Simulation summary

| Formula | Space group | Case | Functional | Result |
|---|---|---|---|---|
| AlAsIn2N2 | Imm2, #44 | - | DFT-LDA | N(E) within ~0.2 eV of EF 0.034 states/eV per atom |
| Ge7Si | P3m1, #156 | - | GFN1-xTB (tight binding) | average volume per atom 24 Å^3/atom |
| W2Ti2Si3Ge | Pmm2 | -2% biaxial strain in the (010) plane | revPBE | average volume per atom 15 Å^3/atom |
| ZnAl2S4 (zinc aluminum sulfide) | I-4, #82 | - | SevenNet-l3i5 (machine-learned potential) | enthalpy of formation -1.0 eV/atom |